First-principles data

Formula	Symmetry	Functional	Transverse acoustic velocity v_T in polycrystalline form [km s⁻¹]	Debye temperature from elastic constants [K]
VNbC2	Fd-3m, no. 227	PET-OMat-S (machine-learned potential)	5.025	764.0